Task: estimate the r²SCAN+rVV10 result for CeAgPO (R-3m, #166).
Answer: total magnetic moment per atom 0.00 μ_B/atom

Q: What does DFT (r2SCAN) give for Sc3AlO3N2 (P3m1)?
A: The total magnetic moment per atom is 0.00 μ_B/atom.

Task: estimate the r²SCAN+U result for Na3Mo2Br9 (Cm).
Answer: total magnetic moment per atom 0.00 μ_B/atom

Task: estimate the r²SCAN+rVV10 result for Li2MgSiSe4 (Pmn21, #31).
Answer: total magnetic moment per atom 0.00 μ_B/atom

Task: estimate the DFT (r2SCAN) result for LuZrOsCu (P4/nmm, #129).
Answer: total magnetic moment per atom 0.00 μ_B/atom

Task: estimate the DFT (r2SCAN) result for CsSn2 (P63/mmc, #194).
Answer: total magnetic moment per atom 0.00 μ_B/atom

Q: What does r²SCAN+rVV10 give for Li3CaMnN3 (R-3, #148)?
A: The total magnetic moment per atom is 0.00 μ_B/atom.

Q: What does r²SCANh give for KSrSb (Pnma)?
A: The total magnetic moment per atom is 0.00 μ_B/atom.

Task: estimate the DFT (r2SCAN) result for Th2ReC3 (Immm).
Answer: total magnetic moment per atom 0.00 μ_B/atom

Task: estimate the DFT (r2SCAN) result for Ti2Ga (P63/mmc).
Answer: total magnetic moment per atom 0.25 μ_B/atom

Q: What does DFT (PBE) give for Ce2Ti2Sn2N (I4/mmm, #139)?
A: The total magnetic moment per atom is 0.39 μ_B/atom.

Q: What does r²SCAN+U give for Sr3Bi2Fe2O9 (C2/m, #12)?
A: The total magnetic moment per atom is 0.00 μ_B/atom.

Task: estimate the DFT (PBE) result for K3PdH5 (P4/mbm, #127).
Answer: total magnetic moment per atom 0.00 μ_B/atom

Task: estimate the r²SCAN+D4 result for SeOBr2 (selenium oxybromide) (C2/c, #15).
Answer: total magnetic moment per atom 0.00 μ_B/atom

Q: What does DFT (r2SCAN) give for BeAl2C2 (R-3m, #166)?
A: The total magnetic moment per atom is 0.00 μ_B/atom.

Q: What does DFT (r2SCAN) give for ZnIr2Te2Se2 (I41md)?
A: The total magnetic moment per atom is 0.00 μ_B/atom.